With HSE06 hybrid DFT, we obtain for wurtzite AlN co-doped with Zn (12.5% of cation sites) and W (4.17% of cation sites) (zero external stress, random alloy modelled by one Al40Zn6W2N48 SQS, no domain walls) (remark: not checked against measurements) a piezoelectric constant e33 of 1.54 C/m², a piezoelectric constant e31 of -0.55 C/m², a piezoelectric constant e15 of -0.28 C/m² and a piezoelectric constant e31,f of a clamped film of -1.07 C/m².
With DFT-LDA, we obtain for Ga-doped wurtzite Al0.67Sc0.33N with Ga on 8.33% of cation sites (zero external stress, random alloy modelled by one Al28Sc16Ga4N48 SQS, no domain walls) (remark: not checked against measurements) a piezoelectric constant e33 of 2.76 C/m², a piezoelectric constant e31 of -0.80 C/m², a piezoelectric constant e15 of -0.27 C/m² and a piezoelectric constant e31,f of a clamped film of -2.81 C/m².
With HSE06 hybrid DFT, we obtain for Nd-doped wurtzite GaN with Nd on 25% of cation sites (zero external stress, random alloy modelled by one Ga36Nd12N48 SQS, no domain walls) (remark: not checked against measurements) a piezoelectric constant e33 of 1.18 C/m², a piezoelectric constant e31 of -0.61 C/m², a piezoelectric constant e15 of -0.39 C/m² and a piezoelectric constant e31,f of a clamped film of -1.10 C/m².
Calculations on polar orthorhombic (Pca21) ZrO2 with Y on 6.25% of the cation sites and compensating vacancies on 1.56% of the O sites ((001) film at 0% biaxial strain, one quasi-random Zr30Y2O63 cell, single domain, axis 1 the long one and 3 along the polarization as counted from fluorite) with DFT-LDA (remark: not checked against measurements) yield a piezoelectric constant e33 of -1.63 C/m², a piezoelectric constant e31 of -0.71 C/m², a piezoelectric constant e32 of -1.60 C/m², a piezoelectric constant e15 of -0.09 C/m² and a piezoelectric constant e24 of 0.77 C/m².
Calculations on polar o-HfO2 co-doped on the cation sublattice with Al (6.25%) and Nb (6.25%) (σ = 0, Hf28Al2Nb2O64 SQS (one configuration), monodomain, direction 1 = longest axis, direction 3 = +P defined from the fluorite structure) with DFT-LDA (remark: not checked against measurements) yield a piezoelectric constant e33 of -1.58 C/m², a piezoelectric constant e31 of -1.86 C/m², a piezoelectric constant e32 of -1.56 C/m², a piezoelectric constant e15 of -0.29 C/m² and a piezoelectric constant e24 of 0.76 C/m².
Calculations on wurtzite AlN with Lu on 33.3% of the cation sites ((0001) film at +3% biaxial strain, one quasi-random Al32Lu16N48 cell, single domain) with r2SCAN meta-GGA (remark: not checked against measurements) yield a piezoelectric constant e33 of 2.85 C/m², a piezoelectric constant e31 of -0.63 C/m², a piezoelectric constant e15 of -0.10 C/m² and a piezoelectric constant e31,f of a clamped film of -2.44 C/m².
Calculations on polar orthorhombic (Pca21) HfO2 with Al on 6.25% of the cation sites and compensating vacancies on 1.56% of the O sites ((001) film at -1% biaxial strain, one quasi-random Hf30Al2O63 cell, single domain, axis 1 the long one and 3 along the polarization as counted from fluorite) with DFT-LDA (remark: not checked against measurements) yield a piezoelectric constant e33 of -0.79 C/m², a piezoelectric constant e31 of -0.35 C/m², a piezoelectric constant e32 of -1.29 C/m², a piezoelectric constant e15 of 0.06 C/m² and a piezoelectric constant e24 of 1.06 C/m².
With r2SCAN meta-GGA, we obtain for wurtzite AlN with O on 6.25% of the anion sites and compensating vacancies on 2.08% of the cation sites ((0001) film at -2% biaxial strain, Al47N45O3 cell, single domain) (remark: not checked against measurements) a piezoelectric constant e33 of 1.10 C/m², a piezoelectric constant e31 of -0.72 C/m², a piezoelectric constant e15 of -0.44 C/m² and a piezoelectric constant e31,f of a clamped film of -1.00 C/m².
With r2SCAN+rVV10, we obtain for wurtzite AlN with Si on 6.25% of the cation sites and compensating vacancies on 2.08% of the cation sites ((0001) film at -1% biaxial strain, one quasi-random Al44Si3N48 cell, single domain) (remark: not checked against measurements) a piezoelectric constant e33 of 1.34 C/m², a piezoelectric constant e31 of -0.64 C/m², a piezoelectric constant e15 of -0.39 C/m² and a piezoelectric constant e31,f of a clamped film of -0.99 C/m².
With r2SCAN+rVV10, we obtain for wurtzite GaN co-doped with Zn (12.5% of cation sites) and Si (12.5% of cation sites) (zero external stress, random alloy modelled by one Ga36Zn6Si6N48 SQS, no domain walls) (remark: not checked against measurements) a piezoelectric constant e33 of 0.74 C/m², a piezoelectric constant e31 of -0.43 C/m², a piezoelectric constant e15 of -0.30 C/m² and a piezoelectric constant e31,f of a clamped film of -0.62 C/m².
Calculations on ZrO2 (polar orthorhombic Pca2₁) doped with Ca on 3.12% of the cation sublattice and charge-balanced by vacancies on 1.56% of O sites (single-domain (111) epitaxial film at -1% in-plane biaxial strain, single Zr31CaO63 SQS, 1 ∥ long axis, 3 ∥ polarization defined relative to the fluorite phase) with r2SCAN+rVV10 (remark: not checked against measurements) yield a piezoelectric constant e33 of -1.74 C/m², a piezoelectric constant e31 of -1.15 C/m², a piezoelectric constant e32 of -1.93 C/m², a piezoelectric constant e15 of -0.16 C/m² and a piezoelectric constant e24 of 0.69 C/m².
Calculations on polar orthorhombic (Pca21) HfO2 with Sc on 6.25% of the cation sites and compensating vacancies on 1.56% of the O sites ((001) film at +1% biaxial strain, one quasi-random Hf30Sc2O63 cell, single domain, axis 1 the long one and 3 along the polarization as counted from fluorite) with r2SCAN+rVV10 (remark: not checked against measurements) yield a piezoelectric constant e33 of -1.54 C/m², a piezoelectric constant e31 of -1.88 C/m², a piezoelectric constant e32 of -1.43 C/m², a piezoelectric constant e15 of -0.33 C/m² and a piezoelectric constant e24 of 0.53 C/m².